Simulation summary

With DFT (PBE), we obtain for trigonal ScAlN2 (P3m1) (ε_biax = -3% in the (0001) plane) a total energy per atom referenced to zero strain of 18.28 meV per atom and an average in-plane normal stress (+ tensile, − compressive) of -8.115 GPa.
With DFT (PBE), we obtain for rhombohedral ScGaO3 (R32) (ε_biax = +1% in the (0001) plane) a total energy per atom referenced to zero strain of 2.276 meV per atom and an average in-plane normal stress (+ tensile, − compressive) of 3.519 GPa.
Calculations on GeSi5N8 (Pm) (-2% biaxial strain in the (001) plane) with PET-OMAD-S+D3(BJ) (machine-learned potential) yield a total energy per atom referenced to zero strain of 11.51 meV per atom and an average in-plane normal stress (+ tensile, − compressive) of -8.796 GPa.
Calculations on trigonal GaAlN2 (P3m1) (ε_biax = -1.6% in the (11-20) plane) with CHGNet 0.3.0 (machine-learned potential) yield a total energy per atom referenced to zero strain of 4.660 meV per atom and an average in-plane normal stress (+ tensile, − compressive) of -4.072 GPa.
With SevenNet-l3i5 (machine-learned potential), we obtain for trigonal MgCd2ZnO4 (P3m1) (ε_biax = -1.2% in the (10-10) plane) a total energy per atom referenced to zero strain of 1.793 meV per atom and an average in-plane normal stress (+ tensile, − compressive) of -1.639 GPa.
Calculations on CuO (P63/mmc) (+1% biaxial strain in the (0001) plane) with PBE+D3(BJ) yield a total energy per atom referenced to zero strain of 3.570 meV per atom and an average in-plane normal stress (+ tensile, − compressive) of 4.302 GPa.
Calculations on α-Ge3N4 (ε_biax = +1% in the (0001) plane) with r2SCAN meta-GGA yield a total energy per atom referenced to zero strain of 2.529 meV per atom and an average in-plane normal stress (+ tensile, − compressive) of 3.652 GPa.
Calculations on tetragonal ZnSnSb2 (I-42d) (uniaxially strained by +1.6% along [001]) with DFT (PBEsol) yield a total energy per atom referenced to zero strain of 1.097 meV per atom and a stress along the uniaxial loading direction (positive for tension) of 0.750 GPa.
Calculations on wurtzite GaN (P63mc) (-1% uniaxial strain along [0001]) with Stillinger-Weber (force field) yield a total energy per atom referenced to zero strain of 1.102 meV per atom and a stress along the uniaxial loading direction (positive for tension) of -3.057 GPa.
Calculations on AlN (ε_biax = -2.4% in the (10-10) plane, all other strains zero) with MEAM (force field) yield a total energy per atom referenced to zero strain of 20.47 meV per atom and an average in-plane normal stress (+ tensile, − compressive) of -13.78 GPa.
With PET-OMAD-S (machine-learned potential), we obtain for trigonal Ge3Si (P-3m1) (ε_biax = +2% in the (11-20) plane, all other strains zero) a total energy per atom referenced to zero strain of 9.251 meV per atom and an average in-plane normal stress (+ tensile, − compressive) of 3.177 GPa.
With PET-MAD-S 1.6+D3(BJ) (machine-learned potential), we obtain for TiSn3S6Se2 (Cm) (-2.4% biaxial strain in the (001) plane) a total energy per atom referenced to zero strain of 9.303 meV per atom and an average in-plane normal stress (+ tensile, − compressive) of -2.787 GPa.
With r2SCAN meta-GGA, we obtain for Ba2Sr2Sn3Si5 (Cm) (-3% biaxial strain in the (001) plane) (remark: doubtful) a total energy per atom referenced to zero strain of 19.82 meV per atom.
Calculations on a sheet of HfZrBi2Br2 (in-plane εxx = εyy = +1%) with PET-OMat-S (machine-learned potential) yield a total energy per atom referenced to zero strain of 1.125 meV per atom and a mean in-plane stress (σxx + σyy)/2 (negative in compression) of 0.445 N/m.
Calculations on spinel CdGa2O4 (Fd-3m) (ε_biax = -0.5% in the (001) plane) with MACE-MPA-0 (machine-learned potential) yield a total energy per atom referenced to zero strain of 0.231 meV per atom and an average in-plane normal stress (+ tensile, − compressive) of -0.622 GPa.
Calculations on monoclinic OsCoSb4 (P2/m) (ε_biax = +2% in the (001) plane) with DFT-LDA yield a total energy per atom referenced to zero strain of 13.89 meV per atom and an average in-plane normal stress (+ tensile, − compressive) of 5.301 GPa.
With rigid-ion Morse (force field), we obtain for BaSrZrSnO6 (F-43m) (+1% biaxial strain in the (001) plane) a total energy per atom referenced to zero strain of 3.036 meV per atom and an average in-plane normal stress (+ tensile, − compressive) of 3.355 GPa.
With PET-OMAD-S (machine-learned potential), we obtain for monoclinic HfZrTi2Si4 (Pm) (uniaxially strained by -1.5% along [010]) a total energy per atom referenced to zero strain of 1.987 meV per atom and a stress along the uniaxial loading direction (positive for tension) of -2.700 GPa.
With DFT (PBE), we obtain for K2NiF4-type Ba2ZrO4 (uniaxially strained by -3% along [110]) a total energy per atom referenced to zero strain of 7.785 meV per atom and a stress along the uniaxial loading direction (positive for tension) of -4.785 GPa.
Calculations on trigonal WMoN2 (P3m1) (ε_biax = +3% in the (10-10) plane) with PET-OMAD-S (machine-learned potential) yield a total energy per atom referenced to zero strain of 28.02 meV per atom and an average in-plane normal stress (+ tensile, − compressive) of 14.11 GPa.
With rigid-ion Morse (force field), we obtain for Ba3ZrTi2O9 (Cmmm) (-3% uniaxial strain along [100]) a total energy per atom referenced to zero strain of 10.42 meV per atom and a stress along the uniaxial loading direction (positive for tension) of -8.416 GPa.
With MACE-MPA-0 (machine-learned potential), we obtain for NbZrO4 (P4/mmm) (+3.6% uniaxial strain along [110], other dimensions held) a total energy per atom referenced to zero strain of 21.25 meV per atom and a stress along the uniaxial loading direction (positive for tension) of 16.60 GPa.
Calculations on orthorhombic Ca2Ge (Pnma) (ε_biax = -1.5% in the (001) plane, all other strains zero) with r2SCAN meta-GGA yield a total energy per atom referenced to zero strain of 3.998 meV per atom and an average in-plane normal stress (+ tensile, − compressive) of -1.406 GPa.
Calculations on trigonal SnGe (P3m1) (ε_biax = +2% in the (0001) plane) with DFT (PBEsol) yield a total energy per atom referenced to zero strain of 7.173 meV per atom and an average in-plane normal stress (+ tensile, − compressive) of 2.044 GPa.
Calculations on monoclinic Y2TaNbO8 (C2) (uniaxial ε_[010] = +3%, ε⊥ = 0) with PW91 yield a total energy per atom referenced to zero strain of 6.777 meV per atom and a stress along the uniaxial loading direction (positive for tension) of 5.604 GPa.
Calculations on tetragonal RbKNb2O6 (P4/mmm) (uniaxially strained by -1.6% along [001]) with DFT (PBEsol) yield a total energy per atom referenced to zero strain of 4.152 meV per atom and a stress along the uniaxial loading direction (positive for tension) of -6.590 GPa.
Calculations on tetragonal AgCoAl (I4mm) (ε_biax = +1.5% in the (001) plane) with MACE-MPA-0 (machine-learned potential) yield a total energy per atom referenced to zero strain of 2.069 meV per atom and an average in-plane normal stress (+ tensile, − compressive) of 1.534 GPa.
With r2SCAN+D3(BJ), we obtain for rhombohedral ScIn2GaO6 (R3) (ε_biax = -3.6% in the (0001) plane, all other strains zero) a total energy per atom referenced to zero strain of 50.29 meV per atom and an average in-plane normal stress (+ tensile, − compressive) of -21.00 GPa.
With vdW-DF-cx, we obtain for PtNi3Ge4 (Pm) (+1.5% biaxial strain in the (001) plane) (remark: doubtful: it includes the strain energy of another functional's geometry) a total energy per atom referenced to zero strain of 7.057 meV per atom.
With MACE-MPA-0 (machine-learned potential), we obtain for tetragonal Cu2CN2 (I4/mmm) (ε_biax = -1.5% in the (100) plane) a total energy per atom referenced to zero strain of -17.00 meV per atom and an average in-plane normal stress (+ tensile, − compressive) of 0.041 GPa.
Calculations on monoclinic Mg2CdZnO4 (Pm) (sheared by +2.25% between the [001] and [010] axes) with PET-MAD-S 1.6 (machine-learned potential) yield a total energy per atom referenced to zero strain of 0.683 meV per atom and a τ_shear of 0.748 GPa.
With PET-MAD-S 1.6 (machine-learned potential), we obtain for rhombohedral YSc2InN4 (R3m) (ε_biax = +1.5% in the (0001) plane, all other strains zero) a total energy per atom referenced to zero strain of 7.639 meV per atom and an average in-plane normal stress (+ tensile, − compressive) of 6.309 GPa.